Computed values

La1 Sn2 (Fd-3m) was studied in DFT (PBEsol), where its formation energy per atom equals -0.53 eV/atom.

Within r2SCAN-L, Ti2Cu2Si2AsP (P4mm) is found to have a formation energy per atom of -0.49 eV/atom.